Calculated properties

Li3In2CoO6 (space group #12)
functional: r²SCAN
calculated band gap: 2.26 eV

α-GeTe (space group #160), (11-20) surface plane, slab thickness = 6.2 Å
functional: GGA-PBEsol
CBM depth below vacuum: 4.38 eV
experiment: GeTe (R3m): electron affinity 4.2 eV (2e+20 carriers per cm³, from Al-Al2O3-GeTe junction, tunnelling)

HfZrN2 (space group P4/mmm)
functional: GGA-PBE
compression modulus: 260 GPa

Cd5S3SeTe (space group #160), (11-20) surface plane, slab thickness = 6.4 Å
functional: GGA-PBEsol
ionisation energy: 5.63 eV

BiSbS3 (space group #62), two-dimensional crystal, 2L
functional: HSE06@PBE
calculated band gap: 1.94 eV

Nb3Co3Ni5 (space group #8)
functional: GGA-PBEsol
remark: doubtful: it includes the strain energy of another functional's geometry
E_form: -0.21 eV/atom

PdNiSi2 (space group Pmn21), (100) surface, 8.5 Å film
functional: GGA-PBE
electronic density of states near the Fermi level (within about 0.2 eV): 0.423 states/eV per atom

GaTe (space group #164)
functional: GGA-PBE
a-axis lattice constant: 4.096 Å
c: 7.194 Å

Na4SeSO8 (space group #22)
functional: r²SCAN
E_form: -1.73 eV/atom

TiSiO4 (space group #65), (010) surface plane, slab thickness = 9.4 Å
functional: vdW-DF-cx
calculated band gap: 0.60 eV

alpha-Ga2O3, Li_i^0 center, 40-atom simulation cell, Ga-rich chemical potentials
functional: LAK
remark: doubtful: it includes the strain energy of another functional's geometry
formation energy: 2.06 eV

TaNbN2 (space group #157)
functional: LDA
electronic density of states near the Fermi level (within about 0.4 eV): 0.124 states/eV per atom

SnCd2Te3 (space group #139), (100) surface plane, slab thickness = 4.4 Å
functional: GGA-PBE
ionisation energy: 5.06 eV

ZrSiO4 (space group I41/amd), (110) surface, 7.0 Å film
functional: r²SCAN
ionisation energy: 8.10 eV

HfZrO4 (space group #115), F_O center (next to 2 Zr), with 25% fluorine
functional: r²SCAN
calculated HOMO-LUMO gap: 0.130 eV

Sc2InAlN4 (space group #156)
functional: GGA-PBEsol
a-axis lattice constant: 3.448 Å
c: 10.50 Å

Bi2FeAlO6 (space group #146), Sn_Bi center (site 2 of 2), substituted fraction x = 1/8
functional: GGA-PBEsol
remark: not the ground state
total spin moment ms of the cell: 19 μ_B
largest atomic spin magnetic moment: 3.920 μ_B

zinc-blende GaP (space group F-43m), (110) surface, 9.7 Å film
functional: GGA-PBE
mean NN distance: 2.362 Å
distance between the top and bottom atomic planes of the slab: 8.193 Å
minimum interatomic distance: 2.341 Å

MgMnTe2 (space group #115), Bi_Mn center, substituted fraction x = 1/8
functional: GGA-PBE
total spin moment ms of the cell: 4 μ_B
largest atomic spin magnetic moment: 4.194 μ_B

InGaSSe (space group #160), H_i^0 center, periodic cell with 28 atoms
functional: PBE+D3(BJ)
largest atomic shift in the host crystal: 0.572 Å

rocksalt PbSe (space group #225), (001) surface plane, slab thickness = 18.3 Å
functional: LDA
ionisation energy: 4.72 eV

BaAl4 (space group #139), (100) surface plane, slab thickness = 11.3 Å
functional: WC
calculated band gap: 0.00 eV

ZrMoS4 (space group #187), V_S^0 center (next to 3 Mo), periodic cell with 24 atoms
functional: GFN1-xTB (tight binding)
remark: doubtful: it relaxed to a cell whose proportions differ from the given one's by over 8%
electronic density of states near the Fermi level (within about 0.4 eV): 0.376 states/eV per atom

SnSTe (space group P3m1), sheet, 2 layers
functional: PBEsol+D3
work function: 4.96 eV

MgCdS2 (space group #123), P_S center (next to 2 Cd and 4 Mg), substituted fraction x = 1/16
functional: r²SCAN
substitution energy: 2.92 eV

NbReSi (space group #157), Al_Si center (6-fold site), substituted fraction x = 1/9
functional: GGA-PBEsol
remark: doubtful: it includes the strain energy of another functional's geometry
substitution energy: 0.94 eV

2H-AlP, (10-10) surface plane, slab thickness = 10.0 Å
functional: GGA-PBEsol
CBM depth below vacuum: 3.97 eV

SnGeSeTe (space group R3m), (11-20) surface, 6.3 Å film
functional: rev-vdW-DF2
CBM depth below vacuum: 4.09 eV

Ag
functional: EAM (force field)
compression modulus: 104 GPa
experiment: bulk modulus 100 GPa (fcc)

GaAlP2 (space group #156), (11-20) surface plane, slab thickness = 3.9 Å
functional: GGA-PBEsol
ionisation energy: 5.78 eV

NaLiH4N2 (space group Fdd2), (010) surface, 6.3 Å film
functional: HSEsol
CBM depth below vacuum: 1.38 eV

15R-SiC, Si_C^0 center (site 5 of 5), periodic cell with 40 atoms
functional: GGA-PBE
calculated largest spacing between adjacent energy levels near the Fermi level: 0.515 eV
calculated HOMO-LUMO gap: 0.515 eV
experiment: undoped SiC (15R, R3m): band gap 3.0 eV (indirect)